crystal & space group & case & functional & solution energy of O on the N site [eV] & enthalpy of solution of O substituting for N at the solubility limit [eV] & relaxation volume of O on the N site [Å3] \\
\hline
hexagonal indium titanium nitride (InTi$_3$N$_2$) & P6$_3$/mmc & dilute O solute & DFT-r2SCAN & -4.40 & 0.53 & -0.3 \\
Lu2Hf2N3 & R-3m & dilute O solute & DFT-r2SCAN & -6.38 & -0.19 & -1.6 \\
CaY4N4 & P2/m & dilute O solute & DFT-r2SCAN & -8.15 & -1.21 & -4.3 \\
cubic CmN & Fm$\bar{3}$m & dilute O solute & DFT-r2SCAN & -6.22 & 0.03 & 0.4 \\
triclinic scandium hafnium nitride (Sc$_8$Hf$_2$N$_9$) & P$\bar{1}$ & dilute O solute & DFT-r2SCAN & -6.57 & 0.44 & -1.2 \\
Hf2Ti2N3 & R-3m & dilute O solute & DFT-r2SCAN & -4.59 & 0.93 & 0.0 \\
Sc5Ti4N7 & C2/m & dilute O solute & DFT (LDA) & -6.83 & 0.38 & -1.3 \\
rhombohedral gadolinium hafnium nitride (Gd$_4$HfN$_5$) & R$\bar{3}$m & dilute O solute & DFT-r2SCAN & -6.70 & -0.06 & -1.7 \\
rhombohedral calcium samarium hafnium nitride (CaSmHf$_3$N$_5$) & R3m & dilute O solute & DFT-r2SCAN & -6.02 & 0.41 & -1.0 \\
trigonal scandium hafnium nitride (Sc$_2$HfN$_3$) & P$\bar{3}$m1 & dilute O solute & DFT-r2SCAN & -7.07 & -0.99 & -1.5 \\
rhombohedral scandium magnesium nitride (Sc$_2$MgN) & R$\bar{3}$m & dilute O solute & DFT-r2SCAN & -6.73 & 0.28 & -1.9 \\
trigonal scandium hafnium nitride (ScHf$_2$N) & P3m1 & dilute O solute & DFT-r2SCAN & -6.80 & 0.21 & -2.0 \\
rhombohedral cerium promethium nitride (CePmN$_2$) & R$\bar{3}$m & dilute O solute & DFT-r2SCAN & -6.56 & -0.03 & -0.2 \\
tetragonal erbium tungsten nitride (Er$_4$WN$_4$) & P4/nmm & dilute O solute & DFT-r2SCAN & -7.65 & -0.54 & -3.8 \\
Tb4Zr2N5 & R-3m & dilute O solute & DFT-r2SCAN & -7.26 & -0.33 & -2.4 \\